Simulation summary

[the study of a magnetic slab (r²SCAN)] As1 Mn2 Te1 (Pna21, #33), face: (1 2 0): calculated gap in one spin of a magnetic metal's face = 1.90 eV